First-principles data

amorphous Ga2O3, Ga atom (neighbours O at 1.88, 1.94, 2.08 and 2.31 Å; nearest metal Ga at 2.99 Å; 1.89 Å from the defect) with the most spin in its sphere at an O vacancy (charge +1; the missing O was bonded to 3 Ga; nearest metals Ga at 1.9 Å, Ga at 2.3 Å, Ga at 2.9 Å, Ga at 3.2 Å and Ga at 3.5 Å) by HSE06 on r2SCAN geometries (remark: a learned potential made the glass; this form is never the stable one in HSE06) => spin-up minus spin-down s-electron count in the atomic PAW sphere 0.214 electrons, n$_p$↑ − n$_p$↓ within the atomic PAW sphere 0.127 electrons, d-orbital spin population in the atom's PAW sphere 0.003 electrons
amorphous InGaZnO4 (cooled at 270 K/ps), Ga atom (neighbours O at 1.86, 1.92, 1.95, 2.01 and 2.10 Å; nearest metal Ga at 3.01 Å; 4.83 Å from the defect) at an O vacancy holding one H (charge 0; as H on metal; the missing O was bonded to 1 In, 1 Ga and 2 Zn; nearest metals Zn at 1.7 Å, In at 2.1 Å, Ga at 2.3 Å, Zn at 2.4 Å and In at 3.4 Å) by HSE06 on r2SCAN geometries (remark: a learned potential made the glass; it may ionize in a larger cell; this form is never the stable one in HSE06) => spin-up minus spin-down s-electron count in the atomic PAW sphere 0.004 electrons, n$_p$↑ − n$_p$↓ within the atomic PAW sphere 0.002 electrons, d-orbital spin population in the atom's PAW sphere 0.001 electrons